{"compound": "tin diselenide (SnSe2)", "space_group": "R-3m", "system": "two-dimensional (2D) nanosheet, 3-layer slab", "method": "HSE06+D3", "CBM depth below vacuum [eV]": 5.27, "measured": "SnSe2 (P-3m1): electron affinity = 5.18 eV (n-type)"}
{"compound": "NaLiO2", "space_group": "Cmmm", "method": "DD-r2SCANH", "calculated VBM–CBM gap [eV]": 6.92}
{"compound": "BaCuSb (11-20) surface", "space_group": "P63/mmc", "system": "6.8 Å thick", "method": "N12", "CBM depth below vacuum [eV]": 2.71}
{"compound": "InFeB2O6", "space_group": "R-3", "method": "vdW-DF", "remark": "not the ground state", "maximum spin magnetic moment on a single atom [μB]": 4.095}
{"compound": "Nb5W3 (110) surface", "space_group": "P4/mmm", "system": "6.8 Å thick", "method": "r2SCAN+SOC", "WF [eV]": 4.66}
{"compound": "Na2Nb2Se3S", "space_group": "P3m1", "system": "neutral S self-interstitial, 32-site supercell, all Δμ = 0 relative to the elemental phases", "method": "GGA-PBEsol", "formation enthalpy [eV]": 1.72}
{"compound": "PdNi2Sn4 (0001) surface", "space_group": "R-3m", "system": "8.9 Å thick", "method": "GAM", "remark": "doubtful: it includes the strain energy of another functional's geometry", "surface energy [J m-2]": 0.70}
{"compound": "GeSi7C2", "space_group": "R3m", "system": "neutral C self-interstitial, 30-site supercell, all Δμ = 0 relative to the elemental phases", "method": "TM", "remark": "doubtful: it includes the strain energy of another functional's geometry", "formation enthalpy [eV]": 1.80}
{"compound": "Ir2Ni", "space_group": "Pnma", "system": "neutral vacant Ir site (site 1 of 2), in the iridium-rich limit, using a cell of 24 atoms", "method": "r2SCAN+SOC", "remark": "doubtful: it includes the strain energy of another functional's geometry", "formation enthalpy [eV]": 1.54}
{"compound": "Y8As3PS4", "space_group": "R-3m", "system": "neutral vacant S site (site 2 of 2), 32-atom supercell", "method": "optPBE-vdW", "average DOS within approximately ±0.4 eV of the Fermi level [states/eV per atom]": 0.353}
{"compound": "Nb3Ni5Sb5", "space_group": "C2", "method": "GGA-PBEsol", "volume per atom [A^3/atom]": 19.2}
{"compound": "Hf3Zr2CN4", "space_group": "C2/m", "method": "r²SCAN", "average DOS within approximately ±0.4 eV of the Fermi level [states/eV per atom]": 0.268}
{"compound": "Ti4IrAu (110) surface", "space_group": "P4/mmm", "system": "6.4 Å thick", "method": "HSE", "calculated VBM–CBM gap [eV]": 0.00}
{"compound": "L1₂-ordered Pt3Ag", "system": "Nb at the Pt position, 1 of 24 replaced", "method": "HSE", "average DOS within approximately ±0.4 eV of the Fermi level [states/eV per atom]": 0.537}
{"compound": "CoNi (11-20) surface", "space_group": "P-6m2", "system": "3.7 Å thick", "method": "PBEsol+DMFT", "largest screened d-shell local moment in the paramagnetic phase [μB]": 1.680, "largest instantaneous d-shell magnetic moment [μB]": 1.898}
{"compound": "InBiTe2", "space_group": "Cm", "method": "r²SCAN", "bulk elastic modulus [GPa]": 20}